The reaction MoCl5 → MoCl4* + Cl* at a full inhibitor layer of butanethiol (bound by BuSH → C4H9S* + ½ H2; 6.1 per nm²) on bare W(110) (1.48 nm² cell, gas at 10 Pa) was studied in transition-state theory on optB88-vdW//r²SCAN+rVV10 (remark: not checked against measurements; each molecule is taken to wait as the bound ion; from a constrained structure, not a true saddle; the adsorbed precursor is ionized, so this holds only at about one per cell; the final products' energy is unknown; the inhibitors move aside, over an unknown barrier; the top may be a constrained point on the way into the layer; with estimated vibrations), where its log10 of the site-normalised net rate (s⁻¹) at 250 °C, parallel reactions not considered equals -24.7, its log10 of the site-normalised net rate (s⁻¹) at 400 °C, parallel reactions not considered equals -18.9 and its log10 of the site-normalised net rate (s⁻¹) at 550 °C, parallel reactions not considered equals -15.6.

Within transition-state theory on ωB97M-V//r²SCAN+rVV10, the reaction Mo(CO)6 → Mo(CO)5* + CO on hydroxylated monoclinic HfO2(-111) surface with 2.3 terminal and 2.3 bridging OH groups per nm² (at a gas pressure of 10 Pa, in a 1.31 nm² simulation cell) (remark: r2SCAN+rVV10 missed its lab check on sticking probabilities; with estimated vibrations) is found to have an Arrhenius activation energy E_a with the adsorbed state as initial state, T = 250 °C of 1.28 eV, a common logarithm of the forward reaction rate coefficient (per second, from the adsorbed state) at 250 °C of 1.0, a lg(k_rev/s⁻¹), T = 250 °C of 2.0 and a log10 of the reaction probability at 250 °C of -8.5.

Within optB88-vdW//r²SCAN+rVV10, the reaction [C6H6N]* + ZnEt2 → Et* + [C6H6N]ZnEt (ZnEt2 = diethylzinc) at a full inhibitor layer of aniline (bound by aniline → C6H6N* + ½ H2; 4.5 per nm²) on clean (100) surface of TiN (1.78 nm² of surface per supercell) (remark: not checked against measurements; from a constrained structure, not a true saddle) is found to have an E_TS relative to the separated reactants of 1.66 eV and an activation barrier from the adsorbed state of 2.22 eV.

Within transition-state theory on r²SCAN+rVV10, bis(acetylacetonato)dicarbonylruthenium adsorbed on a full inhibitor layer of acetic acid (bound by AcOH → C2H3O2* + ½ H2; 7.6 per nm²), less one molecule per cell, on clean (0001) facet of Ru (1.57 nm² of surface per supercell) (remark: not checked against measurements; with estimated vibrations) is found to have an Arrhenius activation energy of molecular desorption at 250 °C of 0.84 eV, a lg(A/s⁻¹) for desorption of the undissociated molecule, T = 250 °C of 18.7, a log10 of the molecular desorption rate constant in s⁻¹ at 150 °C of 8.7, a log10 of the molecular desorption rate constant in s⁻¹ at 250 °C of 10.7 and a log10 of the molecular desorption rate constant in s⁻¹ at 350 °C of 11.9.

The reaction O-H* + Ir(MeCp)(chd) → O-Ir(chd)* + MeCpH (Ir(MeCp)(chd) = (1,3-cyclohexadiene)(methylcyclopentadienyl)iridium) on OH-terminated amorphous SiO2 (4.1 OH nm⁻²) (at a gas pressure of 10 Pa, in a 1.45 nm² simulation cell) was studied in transition-state theory on ωB97M-V//r²SCAN+rVV10 (remark: r2SCAN+rVV10 missed its lab check on sticking probabilities; a lower path may exist; one patch of a glass that a learned potential made; the slab has a lower form), where its log10 of the site-normalised net rate (s⁻¹) at 150 °C, parallel reactions not considered equals -12.3, its log10 of the site-normalised net rate (s⁻¹) at 250 °C, parallel reactions not considered equals -10.2, its log10 of the site-normalised net rate (s⁻¹) at 350 °C, parallel reactions not considered equals -8.7 and its log10 of the site-normalised net rate (s⁻¹) at 450 °C, parallel reactions not considered equals -7.5.